When RbMnF3 (Pm-3m) is measured, a = 4.25 Å (cubic, X-ray diffraction). When perovskite rubidium manganese fluoride is calculated with r2SCAN+D4, the lattice constant a is 4.226 Å.